Calculated properties

- Au6ZnGa in P-1: r2SCAN meta-GGA states at the Fermi level 0.27 per eV per atom
- MgHg in Pm-3m: r2SCAN meta-GGA nearest neighbours (Mg–Hg) 2.99 Å
- Ni5Te4 in I4/m: HSE06 hybrid DFT sizes of the largest moments within atomic spheres (Ni) 1.00 μB
- Tl3BSe3 in P21/m: r²SCAN+rVV10 distance to the next valence band 0.21 eV
- SrZnGe2O6 in C2/c: r2SCAN meta-GGA distance to the next valence band 0.00 eV
- PbCd2Ni6Te3O18 in P63/m: r²SCAN+U quadrupole coupling size (Ni) 8.91 MHz, highest NQR line (Ni) 4.53 MHz, field gradient Vzz (Te) 1.80 ×10²¹ V/m², field gradient's asymmetry (Te) 0.71
- lead scandium antimonate in C2/c: r²SCAN shifted to the HSE06 gap+SOC refractive index at 589 nm (along b) 2.41, refractive index at 589 nm (at 33° from c) 2.42, refractive index at 589 nm (at 53° from a) 2.43
- dissakisite CaLaMgAl2Si3O12(OH): r2SCAN meta-GGA distance to the next valence band 0.00 eV
- KV5S8 in Cm: r2SCAN meta-GGA electron density of states mass 2.0 m_e, effective density of conduction states at 300 K 7.1e+19 per cm³, distance to the next conduction band of its spin 0.13 eV, distance to the conduction bottom of the other spin 0.23 eV, hole mass 1.9 m_e, hole density of states mass 1.7 m_e
- LiCuBr2 in I-42d: r2SCAN meta-GGA hole mass (in the ab plane) 4.1 m_e, hole mass (along c) 2.7 m_e
- La5Sn2Sb2 in Cmce: r²SCAN+rVV10 energy of formation -1.17 eV per atom
- La2Rh3CuP4 in P-4m2: r2SCAN meta-GGA absorption of a small sphere in water (400 to 700 nm) 17 μm²/μm³, absorption of a small sphere in water (700 to 1350 nm) 7.7 μm²/μm³
- Ca8Pd3Au2 in Cmmm: r2SCAN meta-GGA states at the Fermi level per eV per atom of its element (Ca 3d) 0.28, states at the Fermi level per eV per atom of its element (Pd 4d) 0.067, states at the Fermi level per eV per atom of its element (Au 5d) 0.027
- Sr2MnAlO6 in Fm-3m: r²SCAN+U states at the Fermi level per eV per atom of its element (Sr 4d) 0.029, states at the Fermi level per eV per atom of its element (Mn 3d) 0.012, states at the Fermi level per eV per atom of its element (Al 3p) 0.008, states at the Fermi level per eV per atom of its element (O 2p) 0.38
- CaAs4 in P41212: r²SCAN+rVV10 shifted to the HSE06 gap refractive index at 589 nm (across c) 3.71, refractive index at 589 nm (along c) 3.68
- Ti4MnIr5 in P4/mmm: r2SCAN meta-GGA mean Bader basin volume (Ti) 8.7 Å³, mean Bader basin volume (Mn) 10.2 Å³, mean Bader basin volume (Ir) 20.6 Å³